With PBEsol, we obtain for monoclinic Cd4Mg2Se2S3Te [Cm] a harmonic mean of the directional hole effective masses of 0.374 mₑ.

Calculations on cubic TiTaFeCo intermetallic [F-43m] (-2% (001) biaxial strain) with PBEsol yield an orbital magnetic moment μ_L of the most magnetic species of 0.053 Bohr magnetons, a ΔE vs. the undeformed cell of 11.21 meV/atom and a mean biaxial stress (tension positive) of -5.690 GPa.

With WC, we obtain for Au3BiO6 [Cmmm] a DOS within ~0.2 eV of E_F of 0.533 states/eV per atom.

With rev-vdW-DF2, we obtain for MoReS4 [P21/m] a calculated E_gap of 0.00 eV.

With HSE06, we obtain for rhombohedral Au2CuIn4 intermetallic [R-3m] a calculated E_gap of 0.00 eV.

With GW (G₀W₀@PBE), we obtain for monoclinic HgAu2SiS3Se [Cm] (lattice fixed to that of Ag2HgSiS3Se) a calculated min. direct gap of 0.953 eV.

With rVV10, we obtain for tetragonal C4H8I4Sn [P-421c] (remark: without LO-TO splitting) a maximum zone-center phonon frequency (no LO-TO splitting) of 3082 cm^-1.

With PBEsol, we obtain for hexagonal molybdenum tungsten nitride (MoWN2) [P-6m2] (P = 10 GPa) a mean atomic volume of 9.8 Å³ per atom.